Compound & Symmetry & System & Method & Remark & Formation energy [eV/atom] \\
\hline
ZrSnS$_2$Se$_2$ & Pm, No. 6 & atomically thin sheet, 1 layer thick & rev-vdW-DF2 & doubtful: it includes the strain energy of another functional's geometry & -0.9 \\